Calculated properties

## (110)-oriented silicon with hydrogen surface termination outside the reaction site, band of the bend of SiH bonded to two Cl and Si (the lower in wavenumber of 2 such; one mode per cell) at the reacting site after the step SiH2Cl2(g) → SiHCl2* + H* (at two bonded surface atoms (bare Si and bare Si)), 1.3 nm² cell
rev-vdW-DF2 results
remark: the product may have lower forms
harmonic vibrational wavenumber ν̃: 723 cm-1

## hydroxylated α-cristobalite SiO2(101) (single silanols, 4.9 OH/nm²), band of the bend of OH bonded to Si (mixed with the Si-O stretch of OH bonded to Si; 2 modes per cell) at the reacting site before the step O-HfCl3* + NH3 → O-HfCl2(NH2)* + HCl (earlier: HfCl4 binds at O-H and loses Cl as HCl), 1.6 nm² cell
GGA-PBEsol results
remark: such values missed their lab check in r2SCAN+rVV10
ω_harm (intensity-weighted mean): 904 cm-1

## hydroxylated α-Al2O3(0001), with 15.3 bridging OH per nm², band of the O-H stretch of weakly hydrogen-bonded OH bonded to two Al (3 modes per cell) at the reacting site after the step O-H* + MoCl5 → O-MoCl4* + HCl, 1.4 nm² cell
r2SCAN+rVV10 results
remark: such values missed their lab check in r2SCAN+rVV10; the product may have lower forms
ω_harm (intensity-weighted mean): 3729 cm-1
ν̃_harm with H replaced by ²H: 2716 cm-1

## m-hafnium oxide, nearest-neighbor Si_{Hf}–Li_{i} pair, charge -1, C1 symmetry, local vibrational mode: the only one, mainly a stretch of O-Si
HSE06 at r2SCAN's lattice results
remark: its lab check passed, but had no case like this; may lie within the host's longitudinal optical band
ω_harm: 849 cm-1

## β-Si3N4(10-10) with 4.5 NH2/nm² and 4.5 NH/nm², band of the symmetric N-H stretch of hydrogen-bonded NH2 bonded to Si (6 modes per cell), 1.3 nm² cell
HSE06-D3(BJ) results
remark: such values missed their lab check in r2SCAN+rVV10
ω_harm (intensity-weighted mean): 3466 cm-1

## β-Ga2O3 (space group C2/m), C on O's site next to Zn on Ga's site, charge +3, at a 4-fold site of Ga and a 3-fold site of O, C1 symmetry, local vibrational mode: the highest of 3, mainly a stretch of O-C
RPBE at r2SCAN's lattice results
remark: its lab check passed, but had no case like this
ω_harm: 1464 cm-1

## 4H-SiC (space group P63mc), Al on Si's site next to interstitial H, 4H polytype, charge 0, Cs symmetry, local vibrational mode: the 2nd highest of 4, a bend or wag of H across its bond to C
r²SCAN results
ω_harm: 1321 cm-1
harmonic LVM frequency ω after D-for-H substitution at the defect: 1003 cm-1
wavenumber ν̃ in the harmonic approximation (C-13 rather than C-12 at a site 1.10 Å away from the defect's H): 1316 cm-1

## Ge(001)-(2×1) slab with the remaining surface sites passivated by hydrogen, band of the rock of SiH3 bonded to Ge (4 modes per cell) at the reacting site after the step Si2H6(g) → SiH3* + SiH3* (at the two atoms of one dimer (bare Ge and bare Ge)), 2.6 nm² cell
rev-vdW-DF2 results
remark: the product may have lower forms
ω_harm (intensity-weighted mean): 480 cm-1

## diamond (carbon), nearest-neighbor As_{C}–C_{i} pair, charge 0, Cs symmetry, local vibrational mode: the 3rd highest of 4 found about its light atoms
PBEsol at r2SCAN's lattice results
remark: the defect's name may not fit its relaxed structure; the defect has a further local mode, which wasn't calculated
ω_harm: 1452 cm-1

## B4 zinc oxide, nearest-neighbor S_{O}–Sn_{Zn} pair, charge +2, C3v symmetry, local vibrational mode: the 2nd highest of 2 found about its light atoms, 2-fold degenerate, in a phonon gap
HSE06 at r2SCAN's lattice results
remark: its lab check passed, but had no case like this; further local modes may be missing
ω_harm: 330 cm-1

## gaseous SeO2Cl⁺, singlet, rearranged, cation of: chlorodioxoselenium
ωB97X-D3(BJ) results
ω_1 (harmonic, 6 modes in ascending order): 122 cm-1
ω_2 (harmonic, 6 modes in ascending order): 162 cm-1
ω_3 (harmonic, 6 modes in ascending order): 317 cm-1
ω_4 (harmonic, 6 modes in ascending order): 683 cm-1
ω_5 (harmonic, 6 modes in ascending order): 859 cm-1
ω_6 (harmonic, 6 modes in ascending order): 1151 cm-1

## MgO (space group Fm-3m), B on Mg's site next to a vacancy of O, charge +3, Cs symmetry, local vibrational mode: the highest of 4, mainly a stretch of O-B
r²SCAN results
remark: its lab check passed, but had no case like this
ω_harm: 1175 cm-1
mode wavenumber in the harmonic approximation (defect B as B-10 rather than B-11): 1218 cm-1
¹⁸O-labelled mode wavenumber in the harmonic approximation (label replacing one ¹⁶O at 1.40 Å from the B of the defect): 1166 cm-1